Computed values

Ti₂B₃(001) slab [Cmcm], Ti₂B₃-terminated, with Ti₂B₃ beneath by r2SCAN → direction-averaged surface stress (tensile positive) 4.3 N/m
EuPd2Si2 [I4/mmm], (103) surface, ending in Pd over Si by r2SCAN → direction-averaged surface stress (tensile positive) 0.0 N/m
Ni3Sn2 [Pnma], (101) surface, ending in NiSn over 2 Ni by r2SCAN → direction-averaged surface stress (tensile positive) 2.0 N/m
Ag₂ZnI₄(110) slab [Pmn2₁], I-terminated, with AgI beneath by r2SCAN+rVV10 → direction-averaged surface stress (tensile positive) 0.1 N/m
rock-salt LaP [Fm-3m], (100) surface, ending in LaP over LaP by r2SCAN+rVV10 → direction-averaged surface stress (tensile positive) 1.1 N/m
Ti₃CO₂(111) slab [Fddd], TiO-terminated, with O beneath by r2SCAN → direction-averaged surface stress (tensile positive) 0.2 N/m
K4Ge(P2S6)2 [C2/c], (110) surface, ending in S over K and 2 S by r2SCAN+rVV10 → direction-averaged surface stress (tensile positive) 0.1 N/m
C15 ScIr₂(100) slab, terminated by a half-occupied layer of Ir, with Sc beneath by r2SCAN → direction-averaged surface stress (tensile positive) 2.3 N/m